Formula & Case & Method & Minimum adsorbate–surface Si–Ni distance [Å] & Minimum adsorbate–surface Cl–Ni distance [Å] & d_max(Cl-Si) within the adsorbate [Å] \\
\hline
SiCl3 adsorbed on Ni-terminated δ-Ni2Si(100) (axes b < a < c) precovered with 1.9 PF3 per nm² & 1.05 nm² cell & rev-vdW-DF2 & 2.19 & 2.32 & 2.20 \\